Computed values

Crystal  Space group  Case  Method  Remark  Result  observed
monoclinic Ti₂HfMoC₄  P2/m  -  LAK  -  N(E) within ~0.2 eV of E_F 0.356 states/eV per atom  -
monoclinic TiSnTe₄  P2/m  -1% uniaxial deformation along [010]  vdW-DF-cx  -  N(E) within ~0.2 eV of E_F 0.533 states/eV per atom  -
B27-titanium monoboride  -  sheared by +2.25% between the [001] and [010] axes  PBEsol  -  N(E) within ~0.2 eV of E_F 0.500 states/eV per atom; E(ε) − E(0) 3.369 meV/atom; stress in shear 4.614 GPa  -
cubic elemental lead  Fd3̄m  at 1.5 GPa  r2SCAN+rVV10  -  N(E) within ~0.2 eV of E_F 0.221 states/eV per atom; average band velocity magnitude at E_F 9.632 10⁵ m/s  -
tetragonal barium ferroniobate  P4/mmm  (001) biaxial strain, ε = +2%  PBEsol  -  N(E) within ~0.2 eV of E_F 0.275 states/eV per atom; spin polarisation in the vicinity of the Fermi level -35.86 %; largest local magnetic moment (spin contribution) 3.376 μ_B; E(ε) − E(0) 9.180 meV/atom; mean biaxial stress (tension positive) 5.467 GPa  -
orthorhombic Ti₃W₄  Fmmm  +1.6% [001] uniaxial strain, lateral dimensions fixed  PBEsol  -  N(E) within ~0.2 eV of E_F 1.221 states/eV per atom  -
tetragonal Ti₂HfCN₂  I4/mmm  -  PBEsol  -  N(E) within ~0.2 eV of E_F 0.367 states/eV per atom; G_H 196.4 GPa; Hill-averaged Young's modulus 476.4 GPa; C11 503.2 GPa; C12 178.5 GPa; C13 120.6 GPa  -
monoclinic WPtSe₄  P2/m  -  LDA (VWN)  -  N(E) within ~0.2 eV of E_F 0.560 states/eV per atom  -
PbSi2  P3m1  -  LDA  -  N(E) within ~0.2 eV of E_F 0.054 states/eV per atom; G_H 40.63 GPa; Hill-averaged Young's modulus 101.0 GPa; C11 123.0 GPa; C12 39.98 GPa; C13 31.23 GPa  -
tetragonal Ba₂BiTaO₆  P4/mmm  -  LDA  -  N(E) within ~0.2 eV of E_F 0.096 states/eV per atom  -
hexagonal NbMoS₄  P6̄m2  +0.5% uniaxial deformation along [112̄0]  GFN1-xTB (tight binding)  -  N(E) within ~0.2 eV of E_F 0.746 states/eV per atom; E(ε) − E(0) 0.195 meV/atom; uniaxial normal stress (compression negative) 0.595 GPa  -
TiNb2CN2  P-3m1  -  PBE  -  N(E) within ~0.2 eV of E_F 0.421 states/eV per atom  -
tetragonal Re₃Mn₃In₂C₂  P4mm  (110) biaxial strain, ε = +0.5%  PBEsol  not the ground state  N(E) within ~0.2 eV of E_F 0.938 states/eV per atom; spin polarisation in the vicinity of the Fermi level 0.25 %; largest local magnetic moment (spin contribution) 2.024 μ_B; E(ε) − E(0) 0.479 meV/atom; mean biaxial stress (tension positive) 1.141 GPa  -
rock-salt TiN  Fm-3m  +1.5% uniaxial strain along [111]  revPBE  -  N(E) within ~0.2 eV of E_F 0.413 states/eV per atom; average band velocity magnitude at E_F 7.133 10⁵ m/s  -
copper  -  -  LDA  -  N(E) within ~0.2 eV of E_F 0.288 states/eV per atom; average band velocity magnitude at E_F 11.10 10⁵ m/s  -
B2 AuCd  Pm3̄m  -  PBEsol  -  N(E) within ~0.2 eV of E_F 0.253 states/eV per atom; average band velocity magnitude at E_F 14.96 10⁵ m/s; C11 115.2 GPa; C12 120.9 GPa; C44 53.35 GPa  C11 90.3 GPa (bcc, ordered, single crystal), C12 82.9 GPa (bcc, single crystal, ordered), C44 43.9 GPa (bcc, single crystal, ordered)
tetragonal CoCuMo₂  P4/mmm  at the lattice parameters of CoCuAl₂  LDA  -  N(E) within ~0.2 eV of E_F 1.380 states/eV per atom; average band velocity magnitude at E_F 2.746 10⁵ m/s; largest local magnetic moment (spin contribution) 0.000 μ_B  -
orthorhombic ordered Ta₀.₅Nb₀.₅As₀.₅P₀.₅  Imm2  (100) biaxial strain, ε = -1.6%  PBE  doubtful: the k-mesh, or the interpolation on it, may be too coarse  N(E) within ~0.2 eV of E_F 0.140 states/eV per atom  -
Si3C2Ge  Imm2  -  MS2  -  N(E) within ~0.2 eV of E_F 0.128 states/eV per atom  -
rammelsbergite (nickel diarsenide)  -  (001) biaxial strain, ε = +0.8%  PBEsol  -  N(E) within ~0.2 eV of E_F 0.410 states/eV per atom; E(ε) − E(0) 1.129 meV/atom; mean biaxial stress (tension positive) 1.603 GPa  -
rhombohedral CdMnAsCl  R3m  (101̄0) biaxial strain, ε = +1%  PBE  not the ground state  N(E) within ~0.2 eV of E_F 0.400 states/eV per atom; average band velocity magnitude at E_F 2.742 10⁵ m/s; spin polarisation in the vicinity of the Fermi level -45.12 %; largest local magnetic moment (spin contribution) 4.140 μ_B; E(ε) − E(0) 0.612 meV/atom; mean biaxial stress (tension positive) 0.414 GPa  -
cubic NiPt  Pm3̄m  -  vdW-DF-cx  -  N(E) within ~0.2 eV of E_F 1.623 states/eV per atom  -
orthorhombic VW  Cmmm  -  LDA  -  N(E) within ~0.2 eV of E_F 0.805 states/eV per atom; average band velocity magnitude at E_F 5.501 10⁵ m/s  -
tetragonal SiIn  I4̄m2  -  PBEsol  -  N(E) within ~0.2 eV of E_F 0.471 states/eV per atom; average band velocity magnitude at E_F 10.45 10⁵ m/s  -